HSE06 run on cotunnite-type MnF2 [Pnma, orthorhombic], (001) slab, film thickness 3.4 Å (remark: not the ground state) finished: highest spin magnetic moment among all atomic sites = 4.423 μB